r2SCAN gives a Bi atom occupying a Sn lattice site (BiSn) in magnesium gallium tin nitride MgGa2SnN4 (#121) (1 in every 4 substituted) a substitution energy of 2.88 eV.

LDA gives the (11-20) face of B4PAsSb2 (#160) (5.2 Å thick film) a work function of 5.31 eV.

r2SCAN+SOC predicts that Bi substituting for Te (site 2 of 2) in LaY2In3Te6 (C2/m) (1 in 18) (remark: doubtful: it includes the strain energy of another functional's geometry) has a substitution energy of 1.65 eV.

PBEsol gives the yttrium zinc telluride Y6ZnTe2 (#189) a density of states within about 0.4 eV of the Fermi level of 1.221 states/eV per atom.

r2SCAN gives In7As6Sb (#1) a lattice constant a of 4.363 Å, a lattice constant b of 9.761 Å and a lattice constant c of 10.70 Å.

HISS gives La2AgAu3Sn4 intermetallic (#115) a density of states within about 0.4 eV of the Fermi level of 0.303 states/eV per atom.

SOGGA gives the (10-10) face of barium zirconium palladium antimonide BaZrPd2Sb2 (#164) (11.8 Å thick film) a work function of 4.10 eV.

HSE06 gives the (100) face of VRh intermetallic (#65) (8.6 Å thick film) a density of states within about 0.2 eV of the Fermi level of 0.652 states/eV per atom.

PBEsol predicts that ZrTi3Ru2 intermetallic (#123) has a density of states within about 0.4 eV of the Fermi level of 0.733 states/eV per atom.

PBEsol gives a Cu atom occupying a Ti lattice site (CuTi) in Ti3Sn intermetallic (#221) (1 in every 24 substituted) a substitution energy of 0.37 eV.

PET-MAD-S 1.6 (machine-learned potential) gives the (010) surface of Cs2SnZn2Te4 (C2/m) (4.5 Å film) a surface energy of 0.22 J/m².

PET-MAD-S 1.6 (machine-learned potential) predicts that Na3Ba2SrAsSb2 (#38) has a shear modulus (Hill average) of 20.98 GPa, a Young's modulus (Hill average) of 50.79 GPa, a highest zone-centre vibration of the computed cell of 189.4 cm⁻¹, an energy of mixing from Na3Ba3AsSb2 and Na3Sr3AsSb2 in the P-62m structure of 0.815 meV/atom, a Poisson's ratio (Hill average) of 0.210 and a longitudinal speed of sound in a polycrystal of 3.675 km/s.